{"formula": "TaTe2Br6", "sg": "P-1", "xc": "DFT-HSE06", "calculated band-gap energy [eV]": 1.3}
{"formula": "CoRhZnSn", "sg": "F-43m, cubic", "xc": "DFT-r2SCAN", "D(EF) with spin-orbit interaction [per eV per atom]": 0.28}
{"formula": "ScRh2Si", "sg": "I4/mmm, tetragonal", "xc": "DFT-r2SCAN", "EFG tensor eigenvalue Vzz for Sc [×10²¹ V/m²]": -0.29, "electric field gradient asymmetry η at the scandium nucleus": 0.00, "unsigned quadrupole coupling constant (QCC) of Sc [MHz]": 1.54, "highest NQR transition frequency for Sc [MHz]": 0.330, "EFG tensor eigenvalue Vzz for Rh [×10²¹ V/m²]": 1.75, "electric field gradient asymmetry η at the rhodium nucleus": 0.00}
{"formula": "TiPd3Zn", "sg": "C2/m, monoclinic", "xc": "DFT-r2SCAN", "mean Bader effective charge QB of Ti [e]": 1.47, "mean Bader effective charge QB of Pd [e]": -0.61, "mean Bader effective charge QB of Zn [e]": 0.36}
{"formula": "V2Ir3Ga", "sg": "P4/mmm, tetragonal", "xc": "DFT-r2SCAN", "maximum ρλ over the transport axes [×10⁻¹⁶ Ω m²]": 15.2}
{"formula": "LaScNpO6", "sg": "P-31c, trigonal", "xc": "DFT-r2SCAN", "shear modulus [GPa]": 47.2, "E [GPa]": 126, "ν": 0.33, "theoretical density [g/cm³]": 6.36, "inverse volume compressibility [GPa]": 116, "Ranganathan–Ostoja-Starzewski anisotropy index": 0.77}
{"formula": "Ho2S3", "sg": "Pnma, orthorhombic", "xc": "DFT-r2SCAN", "mean Bader atomic volume of holmium [Å3]": 14.9, "mean Bader atomic volume of sulfur [Å3]": 25.3}
{"formula": "Ca6PtZn5", "sg": "Cmmm, orthorhombic", "xc": "DFT-r2SCAN", "n(Pt 5d) per atom summed over filled states": 9.5, "DOS-weighted average of E − EF over occupied Pt 5d states [eV]": -2.76, "n(Zn 3d) per atom summed over filled states": 10, "DOS-weighted average of E − EF over occupied Zn 3d states [eV]": -7.21}
{"formula": "Ca2Mn(BO3)2", "sg": "P-1", "xc": "r2SCAN+U shifted to the HSE06 gap", "direct absorption onset at α = 1 μm⁻¹ [eV]": 5.47, "calculated offset of the absorption onset above the band gap [eV]": 0.82, "direct absorption onset at α = 10 μm⁻¹ [eV]": 6.62, "absorption coefficient at 589 nm from direct transitions [per μm]": 0.00, "maximum theoretical PV efficiency for a 0.5-micrometer-thick absorber (direct absorption only) [%]": 0.0}
{"formula": "KPrCr2O8", "sg": "P-3m1", "xc": "DFT-r2SCAN", "energy separation ΔE to the next valence band [eV]": 0.02}
{"formula": "KBiMgSe3", "sg": "P21/m", "xc": "r2SCAN+rVV10", "ΔE_hull [meV per atom]": 54, "E_coh per atom [eV/atom]": 3.29, "theoretical density [g/cm³]": 4.60, "formation enthalpy with spin-orbit coupling [eV/atom]": -1.008}
{"formula": "BaPd4In4", "sg": "I4/m, tetragonal", "xc": "DFT-r2SCAN", "free-carrier plasma frequency [eV]": 4.53, "root mean square (RMS) electron velocity on the Fermi surface [×10⁵ m/s]": 7.14, "product of electrical resistivity ρ and carrier mean free path λ [×10⁻¹⁶ Ω m²]": 18.9, "plasma frequency along the direction where it is lowest [eV]": 3.75, "ħω_p (max) [eV]": 5.77, "electrical resistivity times electron mean free path (ρ·λ) for transport along the best axis [×10⁻¹⁶ Ω m²]": 12.3}
{"formula": "Li2CdSn", "sg": "F-43m, cubic", "case": "119Sn Mössbauer spectroscopy", "xc": "DFT-r2SCAN", "Sn IS vs. CaSnO3 or SnO2 [mm/s]": 1.80, "quadrupole splitting ΔEQ of Sn [mm/s]": 0.00}
{"formula": "SrMg11Al", "sg": "C2/m, monoclinic", "xc": "DFT-r2SCAN", "mean Bader atomic volume of strontium [Å3]": 22.8, "mean Bader atomic volume of magnesium [Å3]": 17.1, "mean Bader atomic volume of aluminum [Å3]": 67.5}
{"formula": "K2LiRh3F12", "sg": "R-3m, rhombohedral", "xc": "DFT-HSE06", "calculated band-gap energy [eV]": 3.6}
{"formula": "CaCu2SiS4", "sg": "I-42m, tetragonal", "xc": "DFT-r2SCAN", "energy separation ΔE to the next valence band [eV]": 0.41}